Relaxed structures from a DFT study of a free-standing (101) film of 4 cation layers cut from polar orthorhombic (Pca21) Hf0.5Zr0.5O2; polar axis c, Hf and Zr in alternate planes, with 3 H2O taken up on each face and 1 × (H⁺ taken off on the positive face and H⁺ added on the negative face) per 37 Å² cell

They can include metastable forms, forms that only their symmetry keeps from distorting, and reference structures, such as a clean host or a free molecule. Many lattices were held, and may come from another functional. Learned potentials proposed many of the starting structures, and made any amorphous part.

A film (12 H, 4 Hf, 22 O and 4 Zr atoms), relaxed in r2SCAN+rVV10:
42
Lattice="5.0387 0 0 0 7.3042 0 0 0 25.9" pbc="T T F"
H 1.413 0.68 7.009
H 1.57 5.234 7.175
O 1.453 4.359 7.573
O 1.701 0.033 7.657
H 3.877 0.783 8.339
H 4.103 3.079 8.557
H 3.303 5.824 8.707
O 4.38 0.902 9.153
O 4.323 3.513 9.39
Zr 1.302 4.104 9.518
O 2.731 5.809 9.481
Hf 1.282 0.262 9.633
O 2.013 2.181 9.601
O 0.347 5.847 10.31
Zr 3.649 2.157 11.022
O 2.671 0.167 11.318
O 2.403 4.008 11.336
O 0.319 1.142 11.432
Hf 3.737 5.6 11.475
O 4.817 3.84 11.996
Zr 1.368 0.327 13.017
O 2.727 2.048 12.98
Hf 1.419 3.707 13.241
O 2.26 5.674 13.161
O 4.665 6.456 13.17
O 0.41 2.025 14.066
O 2.916 3.788 14.777
Zr 3.589 5.761 14.833
O 2.418 0.259 14.932
O 0.442 4.716 14.95
Hf 3.691 1.892 14.98
H 0.681 0.111 15.731
O 4.751 0.103 15.846
H 0.617 4.223 15.761
O 3.816 2.608 16.898
O 3.276 5.178 16.987
H 3.443 4.188 17.102
H 4.662 0.014 17.474
H 4.056 2.026 17.627
H 3.679 5.695 17.716
O 4.43 7.181 18.435
H 0.23 7.074 18.891
